First-principles data

r²SCAN gives Er₃Ni₁₃B₂ (P6/mmm, No. 191) (remark: 4f moments left out; the magnetic order is undecided) a maximum local magnetic moment of 0.50 μ_B, a net magnetization of 0.00 T, an absolute value of the spin polarization at EF of 0.00 % and a lowest energy among non-FM spin configurations, referenced to FM of -2 meV per magnetic atom.